{"compound": "aminated monoclinic HfO2(001), with 3.8 bridging NH2 and 3.8 bridging OH per nm²", "system": "reaction O-H* + Ru(tmm)(CO)3 → O-Ru(CO)3(tmm·H)* (Ru(tmm)(CO)3 = tricarbonyl(trimethylenemethane)ruthenium), 1.06 nm² cell", "method": "r2SCAN+rVV10", "remark": "this method missed its lab check on barriers; a lower path may exist; crowded by its periodic images; the slab has a lower form", "energy of the transition state with respect to the separated reactants [eV]": 1.88}